First-principles data

optB88-vdW//rev-vdW-DF2 run on the reaction SiClF* → SiCl* + F* on Si-terminated TaSi2(10-12) (remark: the same calculation in rev-vdW-DF2 missed its lab check; the surface itself rearranges) finished: activation barrier from the adsorbed reactant = 0.38 eV
r2SCAN+rVV10//rev-vdW-DF2 run on dissociation step *Mo(CO)4 → *Mo(CO)3 + *CO on the (110) facet of Mo (remark: the same calculation in rev-vdW-DF2 missed its lab check) finished: activation barrier from the adsorbed reactant = 0.25 eV